First-principles data

According to r2SCAN, ScCo2Al [P4/mmm] has a principal component of the electric field gradient at the scandium site of 1.91 ×10²¹ V/m², an asymmetry parameter of the electric field gradient at Sc of 0.00, a magnitude of CQ(Sc) of 10.2 MHz, a maximum scandium nuclear quadrupole resonance (NQR) frequency of 2.18 MHz, a principal component of the electric field gradient at the cobalt site of -2.17 ×10²¹ V/m² and an asymmetry parameter of the electric field gradient at Co of 0.85.
At the r2SCAN level, FeZr [#63] shows a principal component of the electric field gradient at the zirconium site of 2.39 ×10²¹ V/m², an asymmetry parameter of the electric field gradient at Zr of 0.18, a magnitude of CQ(Zr) of 10.2 MHz, a maximum zirconium nuclear quadrupole resonance (NQR) frequency of 3.04 MHz, a principal component of the electric field gradient at the iron site of 6.15 ×10²¹ V/m² and an asymmetry parameter of the electric field gradient at Fe of 0.41.